{"compound": "As6Cd2La3", "space_group": "C2/m, monoclinic", "system": "r2SCAN-relaxed structure, b < c < a", "method": "HSE06 + Boltzmann transport with a constant mean free path", "remark": "not checked against measurements", "orbital contribution to the transverse MR ratio (3-axis avg., B·λ = 100 T·nm) [%]": 4.5, "orbital contribution to the transverse MR ratio (3-axis avg., B·λ = 1000 T·nm) [%]": 120, "longitudinal orbital magnetoresistance Δρ/ρ at Bℓ = 100 T nm, averaged over three axes [%]": 4.2, "longitudinal orbital magnetoresistance Δρ/ρ at Bℓ = 1000 T nm, averaged over three axes [%]": 86}